formula; space group; theory; result
MnPd4; I4/m; r²SCAN + SOC; "orbital magnetic moment of manganese with spins along c 0.018 μB; manganese orbital moment m_orb for S ∥ a 0.017 μB"
Ni6FeMo2; #12; r²SCAN + SOC; "Mo orbital moment for magnetization along the b axis 0.006 μB; Fe orbital moment for magnetization along the b axis 0.046 μB; molybdenum orbital moment m_orb for the [−0.11 0 1] spin direction 0.003 μB; iron orbital moment m_orb for the [−0.11 0 1] spin direction 0.045 μB"
MnMgTe4; #14; r²SCAN + SOC; "manganese orbital moment m_orb for the [1 0 0.63] spin direction 0.031 μB; Mn orbital moment for magnetization along the b axis 0.026 μB"
VZr3Te8; #12; r²SCAN + SOC; V orbital moment for magnetization along the b axis -0.026 μB
PtFeY2C; #123; r²SCAN + SOC; "orbital magnetic moment of iron with spins along c 0.029 μB; iron orbital moment m_orb for S ∥ a 0.016 μB; platinum orbital moment m_orb for S ∥ a 0.027 μB"
Fe5MoTa6; #65; r²SCAN + SOC; "orbital magnetic moment of molybdenum with spins along c -0.014 μB; Mo orbital moment for magnetization along the b axis -0.011 μB"
Co2ZrHf2Si3; #63; r²SCAN + SOC; zirconium orbital moment m_orb for S ∥ a 0.014 μB
CrSiSe3; #148; r²SCAN + SOC; "orbital magnetic moment of chromium with spins along c -0.006 μB; chromium orbital moment m_orb for S ∥ a 0.007 μB"
MnRbFr2O4; #44; r²SCAN + SOC; manganese orbital moment m_orb for the [1 0 −0.09] spin direction -0.022 μB
NiCo6Ti5; #71; r²SCAN + SOC; nickel orbital moment m_orb for S ∥ a 0.069 μB
TlGd(PO4)2; I-4m2; r²SCAN + SOC; "orbital magnetic moment of gadolinium with spins along c 0.014 μB; gadolinium orbital moment m_orb for S ∥ a 0.013 μB"
FeLaGe3; #107; r²SCAN + SOC; "orbital magnetic moment of lanthanum with spins along c -0.011 μB; orbital magnetic moment of iron with spins along c 0.036 μB; lanthanum orbital moment m_orb for S ∥ a -0.012 μB"
PdNi2Ca; #166; r²SCAN + SOC; nickel orbital moment m_orb for S ∥ a 0.053 μB
Tl2MnTe2; Ibam; r²SCAN + SOC; "manganese orbital moment m_orb for the [1 0.03 0] spin direction 0.039 μB; manganese orbital moment m_orb for the [−0.10 1 0] spin direction 0.034 μB"
Co6Fe; #166; r²SCAN + SOC; "orbital magnetic moment of iron with spins along c 0.052 μB; iron orbital moment m_orb for S ∥ a 0.050 μB"
FeNi5; C2/m; r²SCAN + SOC; "iron orbital moment m_orb for the [1 0 0.82] spin direction 0.050 μB; Fe orbital moment for magnetization along the b axis 0.056 μB"